First-principles data

Q: What does BEEF-vdW give for a W_Nb center in cubic perovskite NbBaO3 (space group Pm-3m) (substitution level 1/7)?
A: The N(E) within ~0.4 eV of E_F is 0.274 states/eV per atom.

Q: What does SevenNet-0 (machine-learned potential) give for a neutral V_S center (next to 2 Pt and 1 S) in platinum palladium sulfide (PtPdS4) (space group P21/c) (24-atom host supercell, chemical potentials taken from the elemental phases) (remark: doubtful: it includes the strain energy of another functional's geometry)?
A: The E_form is 1.28 eV.

Q: What does OFR2 give for intermetallic TaPd (space group P4/mmm)?
A: The N(E) within ~0.4 eV of E_F is 0.714 states/eV per atom.

Task: estimate the HSE result for the (010) facet of scandium tantalum oxide (ScTaO4) (space group Pmn21) (thickness t = 12.6 Å).
Answer: electron affinity χ 2.61 eV

Task: estimate the GGA-PBEsol result for titanium niobium vanadium oxide (Ti2NbVO8) (space group Imm2).
Answer: formation energy from the elements -2.83 eV per atom

Task: estimate the HSE result for a neutral In vacancy (site 5 of 7) in In7P5As2 (space group P1) (28-atom cell, from the pure elements) (remark: doubtful: it includes the strain energy of another functional's geometry).
Answer: E_form 4.94 eV

Task: estimate the HISS result for Ag5Cu3 (space group Cm).
Answer: N(E) within ~0.4 eV of E_F 0.223 states/eV per atom

Q: What does HSE give for the (100) surface of RuNiCuAl2 (space group I4mm) (5.9 Å film)?
A: The E_vac − E_F is 4.06 eV.

Task: estimate the HSE result for a film with its surfaces parallel to the (110) planes of intermetallic MnAu2Zn (thickness ~9 Å, Pd replacing the outermost Au atoms).
Answer: N(E) within ~0.2 eV of E_F 0.337 states/eV per atom, spin polarization ratio near the Fermi energy -15.35 % and largest local spin magnetic moment μ_spin 4.576 μB

Q: What does r²SCAN give for Sc substituting for Ti in TiW6 (space group R-3m) (1 in 4)?
A: The cell length a is 4.479 Å, the lattice parameter c is 19.27 Å, the ⟨d⟩ from the doped site to its 8 NNs is 2.789 Å and the relative change in mean atomic volume is 0.767 %.

Q: What does rev-vdW-DF2 give for intermetallic Pt12GaSn3 (space group P4/mmm)?
A: The N(E) within ~0.4 eV of E_F is 0.396 states/eV per atom.

Q: What does HISS give for an ordered Sr0.75Ca0.25S(110) slab (space group P4/mmm) (thickness t = 11.8 Å)?
A: The electron affinity χ is 1.56 eV.

Task: estimate the r²SCAN result for the (0001) surface of Sc2Pd2Sn (space group R-3m) (14.7 Å film).
Answer: N(E) within ~0.2 eV of E_F 0.578 states/eV per atom

Q: What does r²SCAN give for an intermetallic Ir2Rh(001) slab (space group Immm) (thickness t = 16.2 Å)?
A: The E_vac − E_F is 4.82 eV.

Task: estimate the GGA-PBEsol result for a neutral V_Ge center in barium aluminum germanide (Ba2Al7Ge) (space group P-4m2) (supercell size: 40 atoms).
Answer: N(E) within ~0.4 eV of E_F 0.312 states/eV per atom

Task: estimate the r2SCAN+rVV10 result for the (100) surface of CsNaSb (space group I4/mmm) (8.2 Å film).
Answer: E_vac − E_F 2.74 eV